Calculated properties

| compound | symmetry | case | method | remark | result |
|---|---|---|---|---|---|
| trigonal SnTaZrS6 | P3m1 | on the lattice of ZrTaSnSe6 | SOGGA | - | DOS within ~0.2 eV of EF 0.332 states/eV per atom |
| tetragonal SnRuSc2 | P4/mmm | - | DFT-PBEsol | - | DOS within ~0.2 eV of EF 0.368 states/eV per atom; Fermi velocity averaged over the Fermi surface 4.527 10⁵ m/s; Voigt–Reuss–Hill shear modulus 36.37 GPa; aggregate Young's modulus Y (VRH) 96.41 GPa; elastic stiffness coefficient c11 201.6 GPa; elastic stiffness coefficient c12 40.30 GPa |
| CaLaPdZn | Amm2 | - | hybrid DFT (HSE06) | - | DOS within ~0.2 eV of EF 0.626 states/eV per atom; Fermi velocity averaged over the Fermi surface 3.807 10⁵ m/s |
| tetragonal GaRhSr | P4/nmm | -1.5% biaxial strain in the (001) plane | HISS | - | DOS within ~0.2 eV of EF 0.155 states/eV per atom; energy difference ΔE with respect to the unstrained lattice 5.079 meV atom⁻¹; mean in-plane normal stress in the tension-positive convention -2.119 GPa |
| L12 TiAl3 | Pm-3m | - | DFT-PBEsol | - | DOS within ~0.2 eV of EF 0.592 states/eV per atom; Fermi velocity averaged over the Fermi surface 5.206 10⁵ m/s |
| tetragonal GaNi2Pt | I-4m2 | - | LDA (VWN) | - | DOS within ~0.2 eV of EF 1.258 states/eV per atom; Fermi velocity averaged over the Fermi surface 2.177 10⁵ m/s; maximum local spin moment 0.000 Bohr magnetons |
| orthorhombic V3WC4 | Pmm2 | on the lattice of WMo3C4 | HISS | - | DOS within ~0.2 eV of EF 0.420 states/eV per atom |
| orthorhombic WTaGe2Si2 | Cmmm | - | DFT (LDA) | - | DOS within ~0.2 eV of EF 0.253 states/eV per atom |
| inverse Heusler Fe2CoSi | F-43m | - | DFT-PBEsol | - | DOS within ~0.2 eV of EF 0.416 states/eV per atom; Fermi velocity averaged over the Fermi surface 4.035 10⁵ m/s; spin polarization around the Fermi energy 47.36 %; maximum local spin moment 2.623 Bohr magnetons |
| orthorhombic AlWMo | Fmm2 | on the lattice of TiWAl | r2SCAN+SOC | - | DOS within ~0.2 eV of EF 0.713 states/eV per atom |
| tetragonal In2AuPd5 | I4/mmm | - | r2SCAN+SOC | doubtful: the average over energy may be far from the value at the Fermi level itself, and can even change the other way | DOS within ~0.2 eV of EF 0.430 states/eV per atom |
| rhombohedral Al5N2As3 | R3m | on the lattice of Ga5N2As3 | r2SCAN+SOC | - | DOS within ~0.2 eV of EF 0.052 states/eV per atom |
| rhombohedral PtZrSi2 | R-3m | - | AM05 | - | DOS within ~0.2 eV of EF 0.224 states/eV per atom; Fermi velocity averaged over the Fermi surface 5.546 10⁵ m/s; orientationally averaged unscreened plasma frequency 3.699 eV; free-carrier plasma energy in the ab plane 3.553 eV; intraband plasma frequency ωp (E ∥ c) 3.974 eV; bulk resistivity × MFP, directional mean 23.63 10⁻¹⁶ Ω m² |
| tetragonal PtRu | P4/nmm | - | DFT (r2SCAN) | - | DOS within ~0.2 eV of EF 0.820 states/eV per atom; Fermi velocity averaged over the Fermi surface 5.652 10⁵ m/s; orientationally averaged unscreened plasma frequency 7.638 eV; free-carrier plasma energy in the ab plane 8.372 eV; intraband plasma frequency ωp (E ∥ c) 5.900 eV; bulk resistivity × MFP, directional mean 5.551 10⁻¹⁶ Ω m² |
| orthorhombic TaGe | Cmcm | - | DFT (r2SCAN) | - | DOS within ~0.2 eV of EF 0.568 states/eV per atom; orientationally averaged unscreened plasma frequency 4.226 eV; bulk resistivity × MFP, directional mean 13.10 10⁻¹⁶ Ω m² |
| TlIrTe2 | P-3m1 | - | LDA (VWN) | - | DOS within ~0.2 eV of EF 0.306 states/eV per atom; Fermi velocity averaged over the Fermi surface 4.301 10⁵ m/s |